Computed values

r2SCAN gives Ir2B [P63/mmc] a wavelength at the reflectance minimum of 660 nm and a dip reflectance of 54 %.
r2SCAN predicts that NiPd2AuAl4 [#166] has a wavelength at the reflectance minimum of 650 nm and a dip reflectance of 38 %.
r2SCAN+rVV10 predicts that TaNbSe4 [#12] has a wavelength at the reflectance minimum of 450 nm and a dip reflectance of 22 %.
r2SCAN predicts that AgAu4Bi [#216] has a wavelength at the reflectance minimum of 460 nm and a dip reflectance of 46 %.